underdense amorphous InGaZnO4 of density 4.75 g/cm³, O atom (neighbours Zn at 2.00 Å (which has 4 O), Zn at 2.05 Å (4 O), In at 2.11 Å (6 O), In at 2.15 Å (5 O)), melt-quench model no. 6, without defects by r2SCAN meta-GGA (remark: not checked against measurements; a learned potential made the glass) => initial-state O 1s binding-energy shift (relative to its element's mean in the defect-free film) -0.12 eV